Q: What does RPBE ΔSCF on r²SCAN+rVV10 geometries give for a surface Ru atom (bonded to H, 6 Al and 4 Ru, and to C of the adsorbate; 0.1 Å above the adsorbate-free surface's top heavy atom) beside reacted HCOOH (split into CHO2 (on Al and Ru) and H (on Ru)) on clean RuAl(110) surface (adsorbate coverage of 1.00 per nm²) (remark: its lab check passed, but had no case like this; other products may be lower)?
A: The ΔBE(Ru 3d5/2) vs. the substrate peak is 0.47 eV.

Task: estimate the a mean-field microkinetic model on optB88-vdW//rev-vdW-DF2 (worse than guessing on published processes) result for thermal ALD of NiSi2 on Si-terminated NiSi2(111) from NiCp2, then SiCl4, then H2 (doses: 10 Pa for 2 s then 100 Pa for 10 s then 100 Pa for 10 s, with 5 s purges) (remark: this model missed its lab check; growth from the precursor alone may be false; the model has no sink for the precursor's carbon, so any that stays limits growth; saturation is unsure, as dense layers rebuild the surface; no growth of NiSi2, with solid C favoured; that may be false, as this functional puts deposition too far uphill; not yet steady).
Answer: net Ni growth per cycle at 300 °C 0.074 atoms/nm² and net Si growth per cycle at 300 °C 0.036 atoms/nm²

Q: What does r2SCAN give for interstitial H in amorphous In-Ga oxide (In:Ga = 1:1) (charge -1, with H bonded to In at 1.81 Å, In at 2.23 Å, and 2.47 Å from the nearest O) (remark: a learned potential made the glass; this method's wavenumbers just missed their lab check)?
A: The wavenumber of the stiffest harmonic H mode is 1420 1/cm and the Bader atomic charge of H is -0.44 e.

Q: What does DD-RSH-CAM give for the point defect Mo_Al in magnesium aluminium oxide spinel in No. 227?
A: The nearest-neighbor Mo-O distance (charge state 0) is 2.08 angstrom, the magnitude of the Mo displacement from its lattice site for defect charge 0 is 0.00 angstrom, the nearest-neighbor Mo-O distance (charge state -1) is 2.11 angstrom, the magnitude of the Mo displacement from its lattice site for defect charge -1 is 0.00 angstrom, the nearest-neighbor Mo-O distance (charge state -2) is 2.20 angstrom and the magnitude of the Mo displacement from its lattice site for defect charge -2 is 0.14 angstrom.

Q: What does r2SCAN give for Co on Sc's site in ScAl7N8 in Cm (an ordered alloy)?
A: The unpaired-electron count n_unp at a net charge of +2 is 0.0, the unpaired-electron count n_unp at a net charge of 0 is 4, the unpaired-electron count n_unp at a net charge of -1 is 3, the m_loc(Co), q = 0, PAW-sphere projection is 2.85 μ_B and the m_loc(Co), q = -1, PAW-sphere projection is 2.46 μ_B.

Task: estimate the ωB97X-D3(BJ) result for gaseous Fe(CO)4(OH2)⁺ (doublet, cation of: aquatetracarbonyliron).
Answer: ZPE 1.581 eV

Task: estimate the HISS result for a-Al2O3/a-In3GaZn2O8 interface with a nearby indium vacancy (2.3 Å from interface 1 on the amorphous In3GaZn2O8 side) (remark: one site in one model; includes a wider rearrangement of the stack; the same calculation in HSE06 missed its lab check).
Answer: E(0/-1) − EV, with EV of amorphous In3GaZn2O8 2.09 eV

Q: What does ωB97M-V//PBE0-D3(BJ) give for the gas-phase reaction Cu(hfac)(vtms) → Cu(hfac) + SiMe3(vinyl) (hfac: hexafluoroacetylacetonato, vtms: vinyltrimethylsilane) (remark: this method missed its lab check)?
A: The bond dissociation enthalpy at 298 K is 167.4 kJ/mol, the free energy change ΔG for the reaction at 298 K, 1 bar is 112 kJ/mol, the free energy change ΔG for the reaction at 500 K, 1 bar is 71 kJ/mol and the free energy change ΔG for the reaction at 700 K, 1 bar is 31 kJ/mol.

Task: estimate the rev-vdW-DF2 on r²SCAN+rVV10 geometries result for isolated Re atom on a suspended pristine 1T-ZrS2 monolayer (remark: not checked against measurements).
Answer: Eb for penetration through the sheet, from the landing site 1.57 eV

Task: estimate the ωB97M-V//ωB97X-D3(BJ) result for the gas-phase dissociation Sn(iPr)(NMe2)⁻ → Sn(NMe2)⁻ + iPr (remark: not checked against measurements).
Answer: E_diss at 0 K 2.00 eV

Q: What does harmonic transition-state theory on rev-vdW-DF2 give for *CCN → *C2 + *N on TaSi2(10-12) (Si-terminated) (remark: this method missed its lab check on barriers; the surface itself rearranges)?
A: The log₁₀ of the forward rate constant kf (s⁻¹) at 200 °C is 0.8, the log₁₀ of the forward rate constant kf (s⁻¹) at 300 °C is 2.9, the log₁₀ of the forward rate constant kf (s⁻¹) at 400 °C is 4.4 and the base-10 logarithm of the per-site reverse rate constant in s⁻¹ at 300 °C and unit coverages is -0.1.

Q: What does r²SCAN+rVV10 give for the reaction HfCl4 → HfCl3* + Cl* at a full inhibitor layer of butanethiol (bound by BuSH → C4H9S* + ½ H2; 5.7 per nm²) on clean (0001) surface of ruthenium (1.57 nm² of surface per supercell) (remark: the inhibitors move aside, over an unknown barrier)?
A: The reacting Hf–Cl bond distance at the saddle point is 3.31 angstrom, the reacting Hf–Ru bond distance at the saddle point is 2.52 angstrom and the reacting Cl–Ru bond distance at the saddle point is 2.74 angstrom.

Q: What does r2SCAN give for an Mo atom dissolved interstitially in amorphous NbN (inserted into the largest voids, then relaxed, average over sites) (remark: this method missed its lab check; a learned potential made the glass; the glass settled further at some sites; other atoms move most in some hops; single hops understate the barrier to diffusion)?
A: The lowest barrier for a single hop is 1.74 eV and the E_sol(TS) of the lowest-barrier hop, ref. bulk Mo is 2.62 eV.

Task: estimate the PBEsol result for wurtzite Al0.75Sc0.25N with 8.33% La on the cation sublattice (single-domain (0001) epitaxial film, -2% biaxial strain, alloy modeled by one Al32Sc12La4N48 SQS) (remark: not checked against measurements).
Answer: C11 268 GPa, C12 153 GPa, C13 118 GPa, C33 238 GPa and C44 65 GPa

Q: What does PBEsol + Landauer transport give for the rock-salt TaN(111)–fcc Cu(111) boundary where TaN ends in a plane of Ta atoms (listed bottom to top, common cell with 9:13 surface unit cells, peak strain 1.2%, successive crystals' close-packed directions rotated 14°) (remark: the same calculation in r2SCAN missed its lab check on sharp joins of pure metals; an idealized interface)?
A: The area-normalized resistance is 1.35 fΩ m², the mode-averaged reflection probability of electrons injected from the bottom TaN electrode is 71.8 %, the mean probability of electron backscattering into the upper Cu for incidence from that side is 57.0 % and the conductance per area from the Landauer formula is 0.4771 ×10¹⁵ S/m².

Q: What does LAK on r²SCAN geometries give for an O atom (bonded to 2 In and 2 Zn; 3.78 Å from the defect) at an O vacancy holding two H (charge +2; as one H on metal and a hydroxyl; the missing O was bonded to 1 In and 3 Zn; nearest metals Zn at 2.0 Å, Zn at 2.0 Å, In at 2.1 Å, Zn at 2.4 Å and Zn at 3.6 Å) in amorphous In-Ga-Zn oxide (In:Ga:Zn = 1:1:2) (remark: such values missed their lab check; a learned potential made the glass)?
A: The ¹⁷O quadrupole coupling constant (C_Q) is 1.75 MHz.

Q: What does LAK on r²SCAN geometries give for an O atom (bonded to 3 In and 1 Zn; 3.74 Å from the defect) at interstitial H (charge -1; as H on metal; nearest metals Zn at 1.7 Å, In at 2.0 Å, In at 3.0 Å, Zn at 3.1 Å and In at 3.5 Å) in amorphous In-Ga-Zn oxide (In:Ga:Zn = 5:1:3) (remark: such values missed their lab check; a learned potential made the glass; usually not the lowest form at this charge)?
A: The ¹⁷O quadrupole coupling constant (C_Q) is 0.90 MHz.

Task: estimate the LAK on r²SCAN geometries result for an O atom (bonded to 3 In and 1 Zn; 3.27 Å from the defect) at interstitial H (charge +1; as a hydroxyl; nearest metals In at 2.6 Å, In at 2.7 Å, In at 2.7 Å, Zn at 2.7 Å and Zn at 3.6 Å) in amorphous InGaZnO4 of low density (5.24 g/cm³) (remark: such values missed their lab check; a learned potential made the glass).
Answer: ¹⁷O quadrupole coupling constant (C_Q) -1.93 MHz

Q: What does PBE0-D3(BJ)//ωB97X-D3(BJ) give for the gas-phase dissociation Rh(hfac)(C2H4)2 → Rh(hfac)(C2H4) + C2H4 (hfac: hexafluoroacetylacetonato) (remark: not checked against measurements)?
A: The D_0 is 1.81 eV.

Q: What does HSE06 give for one F atom replacing one O atom in amorphous In-Ga-Zn oxide (In:Ga:Zn atomic ratio 2:3:1) (former O site (originally Ga/Ga/Zn/In neighbors at 1.88/2.02/2.12/2.22 Å), EF at CB edge, vs. 1/2 F2 and 1/2 O2) (remark: a learned potential made the glass; not checked against measurements; one site in one model)?
A: The E_form, charge state +1 is -0.49 eV and the E_form, charge state -1 is 1.18 eV.

Task: estimate the PBEsol result for the band of the umbrella of CH3 bonded to Si (3 modes per cell) at the reacting site after the step Si-H* + SiMe3(NMe2) → Si-SiMe3* + HNMe2 on Si(100)-(2×1), with one H on each dimer atom (1.2 nm² cell) (remark: not checked against measurements; the product may have lower forms).
Answer: infrared intensity I⊥ (per cell, field perpendicular to the surface plane) 5.8 km/mol

Q: What does HSE06 on r²SCAN geometries give for a Ga atom (neighbours O at 1.87, 1.91 and 1.92 Å; H at 2.16 Å; nearest metal Ga at 2.81 Å; 1.84 Å from the defect) with the most spin in its sphere at an O vacancy holding one H (charge 0; as H on metal; the missing O was bonded to 3 Ga; nearest metals Ga at 1.8 Å, Ga at 1.9 Å, Ga at 2.1 Å, Ga at 3.1 Å and Ga at 3.3 Å) in Ga2O3 in the amorphous phase (remark: a learned potential made the glass; this form is never the stable one in HSE06)?
A: The site-projected s spin magnetisation (PAW sphere) is 0.122 electrons, the α minus β p-electron population in the atom's PAW sphere is 0.087 electrons and the d contribution to the atomic spin moment inside the PAW sphere is 0.005 electrons.

Task: estimate the DD-r²SCAN result for the Mg_Si–H_i pair in alpha-quartz silicon(IV) oxide in No. 154 (total spin moment of 1 μB in the +2 charge state and 0 μB in the +1 charge state) (remark: it has rearranged away from the named sites; the same atoms are lower as another defect).
Answer: configuration-coordinate difference ΔQ between the q = +2 and q = +1 equilibrium geometries 2.76 amu^½ Å and maximum displacement of any atom between the q = +2 and q = +1 geometries 0.30 angstrom

Q: What does PBE0-D3(BJ)//ωB97X-D3(BJ) give for the gas-phase ion-pair formation e⁻ + InCl(OtBu) → In(OtBu)⁺ + Cl⁻ + e⁻ (remark: not checked against measurements)?
A: The 0 K thermochemical threshold energy is 6.62 eV.

Task: estimate the transition-state theory on HSE06-D3(BJ)//r²SCAN+rVV10 result for the reaction Mo(cht)(CO)3 → Mo(cht)(CO)2* + CO (Mo(cht)(CO)3 = tricarbonyl(cycloheptatriene)molybdenum) at a full inhibitor layer of acetylacetone (enol) (bound by Hacac + OH* → C5H7O2* + H2O; 3.6 per nm²) on amorphous Al2O3 surface with an OH density of 7.2 nm⁻² (1.11 nm² periodic slab, gas held at 10 Pa) (remark: not checked against measurements; a surface atom is drawn up, over an unknown barrier; an unconfirmed saddle; one patch of a glass that a learned potential made; the slab has a lower form; with estimated vibrations).
Answer: log10 of the rate constant from the adsorbed state in s⁻¹ at 250 °C -15.3

Task: estimate the r²SCAN with spin–orbit coupling + a Boltzmann size-effect model result for Sc2RuIn in No. 123 (no grain boundaries, completely diffuse surface scattering, orientation average) (remark: not checked against measurements; its bulk resistivity comes from a calculation that missed its lab check).
Answer: resistivity at 295 K for a film thickness of 5 nm 37.2 micro-ohm cm, resistivity at 295 K for a film thickness of 10 nm 26.4 micro-ohm cm, resistivity at 295 K for a film thickness of 20 nm 20.8 micro-ohm cm and resistivity at 295 K for a film thickness of 50 nm 17.4 micro-ohm cm

Q: What does optB88-vdW//rev-vdW-DF2 give for the surface reaction Ta(NH3)F4(a) → Ta(NH2)F4(a) + H(a) on the N termination of ε-TaN(10-11) (remark: this method puts whole depositions too far uphill)?
A: The energy of reaction with all species adsorbed separately is -1.09 eV.

Task: estimate the r²SCAN ΔSCF on HSE06 geometries result for an O atom (bonded to 1 W at 1.88 Å, 1 Ga at 1.94 Å and 1 Zn at 1.96 Å; bonded to the added W; 1.8 Å into the amorphous InGa3Zn2O8 from the interface) at W on Ga's site with added H (charge +4; 2.8 Å into the amorphous InGa3Zn2O8 from the interface) in a stack of amorphous Al2O3 on amorphous InGa3Zn2O8 (remark: atoms' shifts narrowly missed their lab check; one small model of the interface; includes a wider rearrangement of the stack; a lower structure may be missing).
Answer: core-level shift (CLS) of O 1s from its mean binding energy inside the pristine (defect-free) amorphous InGa3Zn2O8 2.15 eV

Task: estimate the RPBE//rev-vdW-DF2 result for the reaction between adsorbed Al(CH3CH(CH2)CH3)2 and adsorbed TaI5 yielding Al(CH3CH(CH2)CH3)2I and TaI4 adsorbates on aluminum-terminated Al3Ta(110) (remark: close to its periodic image, so may depend on the cell's size; a lower minimum lies just before the saddle).
Answer: activation energy relative to the separately adsorbed reactants 0.17 eV

Task: estimate the r²SCAN+rVV10 result for the reaction Zr* + F* + SiH4(g) → ZrH* + SiH3F(g) at a top Zr atom (originally bonded to 6 F) on β-ZrF4(100) (1.54 nm² cell) (remark: not checked against measurements).
Answer: energy change on ligand uptake 1.21 eV

Task: estimate the HSE06 result for interstitial Te inside the layer in free-standing monolayer 2H-WTe2 (remark: the defect holds the carrier little better than the perfect sheet does; an unsure charge correction; such values missed their lab check).
Answer: (-/2-) CTL above the VBM 1.96 eV, (-/2-) CTL below the CBM -0.43 eV and position of the -1/-2 defect transition level relative to E_vac -3.04 eV

Q: What does PBEsol give for interstitial Ta diffusion in diamond-cubic germanium in No. 227 (path: the lowest for long-range travel, charge +1) (remark: the same calculation in r2SCAN missed its lab check)?
A: The lowest principal value of the elastic dipole difference, saddle point minus orientation-averaged ground state (positive = expansive) is 3.2 eV, the intermediate principal value of the saddle-point elastic dipole tensor relative to the orientation-averaged ground state (positive = expansive) is 5.2 eV and the largest principal value of the saddle-point elastic dipole tensor relative to the orientationally averaged ground-state dipole tensor (positive for lattice expansion) is 12.4 eV.